{"compound": "LaYSc₂O₆", "space_group": "I-42m", "method": "MACE-MPA-0 (machine-learned potential)", "remark": "without LO-TO splitting", "highest-frequency Γ mode without LO–TO splitting [cm⁻¹]": 746}
{"compound": "KScTi₂O₆", "space_group": "P4/mmm", "method": "PBEsol", "remark": "without LO-TO splitting", "highest-frequency Γ mode without LO–TO splitting [cm⁻¹]": 833}
{"compound": "Sc3InN4", "space_group": "P21/m", "system": "-0.75% uniaxial strain along [100]", "method": "SCAN", "hole effective mass (harmonic mean over directions) [m0]": 0.543}
{"compound": "HfTaNbN₃", "space_group": "P3m1", "method": "PET-OMat-S (machine-learned potential)", "volume [Å³ per atom]": 11.2}